TiCrMo (space group Imma) | HSE | isotropic aggregate VP 6.609 km s⁻¹ | transverse wave speed cT in a polycrystalline solid 3.223 km s⁻¹ | Debye temperature ΘD from the average sound velocity 439.3 K
PtNb4 (space group C2/m, no. 12) | GGA-PBEsol | volume per atom 16.8 Å³ per atom
PbSi5 (space group C2/m, no. 12), +1.2% (001) biaxial strain | DFT-LDA | strain energy 3.176 meV atom⁻¹ | mean biaxial stress (tension positive) 1.896 GPa
Zn3CdS2Se2 (space group Cmm2, no. 35) | r²SCAN | volume per atom 22.5 Å³ per atom